| Crystal | Symmetry | Case | Theory | Remark | Result |
|---|---|---|---|---|---|
| A-La₂O₃ | - | v_O–Zr_La center, charge 0, spin 1/2, on the O site with 4 La at a mean 2.39 Å, about Cs symmetry, nucleus: La with 7 O at 2.37 to 2.88 Å, 3.62 Å from the atom with the most spin, mean of 2 alike | PBEsol on HSE06 geometries | this charge is never the stable one | net unpaired spin inside the atomic Voronoi polyhedron 0.046 electrons |
| aminated monoclinic HfO2(001), with 3.8 bridging NH2 and 3.8 bridging OH per nm², then modified (added HCl: 1.9 per nm²) | - | recoil ejection of HfCl from the surface, kick along the outward normal to the group HfCl as a whole with ligands that it shared with its neighbours, which has 6 Hf-O and 1 Cl-Hf bonds to the surface and whose Hf lies 3.18 Å below the highest atom, 1.06 nm² cell at 0 K | HSE06 on r2SCAN geometries | not checked against measurements | neutral HfCl removal energy at frozen geometry 22.25 eV |
| a-Ga-Zn-O (cation ratio Ga:Zn = 1:2) | - | O atom (bonded to 1 Ga and 3 Zn; 2.97 Å from the defect) at an O vacancy (charge +2; the missing O was bonded to 1 Ga and 2 Zn; nearest metals Zn at 1.8 Å, Ga at 1.9 Å, Zn at 2.2 Å, Ga at 3.1 Å and Zn at 3.4 Å) | r2SCAN meta-GGA | not checked against measurements; a learned potential made the glass; includes a lasting rearrangement of the glass; without the cell's charged background, about 0.2 eV higher per unit of positive charge; with the core hole its sign may differ | initial-state O 1s core-level binding energy shift relative to the O average in the defect-free film 0.29 eV; O 1s BE shift (initial state only, same atom, defective minus pristine) -0.10 eV |
| wurtzite OZn | P6₃mc | Naᵢ, defect charge +1, conc. 1E20 cm-3, w/o free-carrier scattering, directional avg. | HSE06 (partly with r2SCAN force constants) + T-matrix and Boltzmann transport | the same calculation in r2SCAN missed its lab check on dopants that give free carriers; the defect's scattering is probably a little low | lattice thermal conductivity κL at 300 K with the defect modeled as a massless force-constant perturbation 39.5 W/(m K) |
| second transition state of Ga-O bond rupture in Ga(OH)₂(H₂O)-OGa(OH)₂(H₂O), modelling Ga₂O₃, by HF₂⁻(aq) with NH₄⁺(aq) | - | 3 further explicit waters, etchant at 1 mol/L, its parts already together, a path on which the metal first binds the new group; at this point: Ga-F forms and H transfer | ωB97M-V/SMD//B3LYP-D4 | - | Wiberg bond index of the Ga–O bond to the leaving group 0.50; q_IAO(central Ga) 1.38 e; partial charge on the leaving oxygen from intrinsic atomic orbital analysis -0.84 e; Wiberg index of the developing Ga···F bond 0.12 |
| aqueous Ge(OGeH₃)₂(OH)-OGeH₃ + HF reaction (Ge–O cleavage, GeO₂ cluster model) | - | explicit solvation by 3 further H2O, 1 mol dm⁻³ etchant, by an associative mechanism | ωB97M-V/SMD//B3LYP-D4 | this method missed its lab check | overall free-energy barrier ΔG‡ (25 °C, largest climb from the reactants or any earlier minimum) 45.7 kJ mol⁻¹; per-bond log10 TST rate (rate in s⁻¹) for 1 M etchant at T = 25 °C 4.8; log_10 of the per-bond second-order Eyring rate constant (M⁻¹ s⁻¹) at 25 °C in the dilute limit 4.8 |
| monoclinic Ga₂O₃ | - | Sn_Ga–Be_Ga center, charge 0, on the Ga site with 4 O at 1.84 to 1.87 Å and the Ga site with 6 O at 1.94 to 2.08 Å, atom: Be with 4 O at 1.62 to 1.91 Å, part of the defect | HSE06 ΔSCF on r2SCAN geometries | such values missed their lab check, which had only other elements | Be 1s XPS chemical shift vs. Be on the Ga site (q = -1) 0.33 eV |
| clean α-Al₂O₃(0001) surface | - | reaction AlCl3(CO)* + CO(g) → AlCl3(CO)2* at a top Al atom (originally bonded to 3 O), 1.37 nm² supercell | r2SCAN+rVV10 | not checked against measurements; a state may be metastable; the last uptake includes an O atom's return to its site | energy change on ligand uptake -0.23 eV |
| zinc-blende InP | F-43m | P_In–N_P center, charge +1, spin 1/2, about C3v symmetry, nucleus: P with 4 In at 2.55 to 2.56 Å, 3.71 Å from the atom with the most spin, mean of 3 alike | PBEsol on HSE06 geometries | this charge is never the stable one | net unpaired spin inside the atomic Voronoi polyhedron 0.028 electrons |
| bare Ge(100) slab with p(2×2) dimer buckling | - | Al atom (bonded to 3 C, and to Ge of the surface) of intact adsorbed AlEt3, surface coverage 0.78 nm⁻² | PBEsol ΔSCF on r2SCAN+rVV10 geometries | its lab check passed, but had no case like this; its calibration, in a metal, may not carry over; at best metastable, as a reacted form is lower | Al 2p3/2 BE (vs. E_vac of the adsorbate-free surface, one-point calibration to experiment) 76.34 eV |
| regular Si-Si bond site in the near-interface region of SiO₂ on (001)-oriented Si₀.₅Ge₀.₅ pseudomorphically strained to Si | - | 1.6 Å into the Si0.5Ge0.5 from interface 1, total charge 0, reaction: Si-Si + HCl → Si-Cl + H-Si | HSE06 hybrid DFT | one path at one site in one model; more than one step, with one saddle converged; not checked against measurements | apparent reaction barrier measured from the isolated neutral site and gaseous HCl 2.20 eV |
| reaction Rh(Me-amd)(CO)2* → Rh(Me-amd)(CO)* + CO* on Rh(111) precovered with 7.6 CO per nm² | - | 1.57 nm² cell, Me-amd: N,N'-dimethylacetamidinate | RPBE//rev-vdW-DF2 | any barrier to entering the layer is left out; the top lies below the separated reactants or products | TS energy vs. gas-phase reactant 1.14 eV |
| β-phase Si₃N₄ (0001) surface functionalized with NH₂ at 6.0 groups/nm² and NH at 6.0 groups/nm² | - | etch step (*N)2(*NH)SiH + HCl(g) → (*N)2(*NH)SiCl + H2(g) (HCl replacing H), cell area 1.50 nm² | HSE06-D3(BJ)//r2SCAN+rVV10 | r2SCAN+rVV10 missed its lab check on barriers; a higher saddle may lie on the way; a proton is already shared or passed in the adsorbed state | forward barrier from the adsorbed state 2.01 eV |
| amorphous InGaZnO₄ with 6.9 OH groups/nm² | - | N atom (in C4H13N2OTi; bonded to 2 C and Ti, and to Ga of the surface) of the adsorbed product of the step O-Ti(NMe2)3* + H2O → O-Ti(NMe2)2(OH)* + HNMe2 (earlier: Ti(NMe2)4 binds at O-H and loses NMe2 as HNMe2), surface coverage 0.86 nm⁻² | PBEsol ΔSCF on r2SCAN+rVV10 geometries | not checked against measurements; one small patch, and a learned potential made the glass; the surface is metastable, as it has a lower form; the product may have lower forms | N 1s binding energy shift relative to N bonded to 2 C and Ti in gas-phase TDMAT 0.36 eV |
| SiH₂Cl₂ silylation of the tantalum precursor Ta((CH₃)₃CN)(N(CH₃)₂)3 in the gas phase, forming Ta((CH₃)₃CN)(N(CH₃)₂)2(SiHCl₂) and releasing HN(CH₃)₂ | - | - | ωB97X-D3(BJ) | - | first reactant's reacting Ta–N bond length 2.00 Å; Mayer bond index for the Ta-N bond that reacts in the first reactant 1.06; Ta Hirshfeld charge (first reactant) 0.67 e; second reactant's reacting H–Si bond length 1.47 Å; second-reactant Mayer bond order for the H–Si bond that undergoes reaction 0.94 |
| wurtzite AlN | P63mc | S on N's site next to Zn on Al's site, charge +1, spin 1/2, about Cs symmetry, nucleus: N with 3 Al at 1.85 to 1.89 Å and 1 Zn at 1.91 Å, 3.36 Å from the atom with the most spin, mean of 2 alike | PBEsol on HSE06 geometries | - | isotropic part of the nitrogen-14 hyperfine tensor 0.83 MHz; dipolar hyperfine coupling T of ¹⁴N (A∥ = A_iso + 2T) 3.15 MHz; ¹⁴N nuclear quadrupole coupling constant 1.07 MHz; net unpaired spin inside the atomic Voronoi polyhedron 0.061 electrons |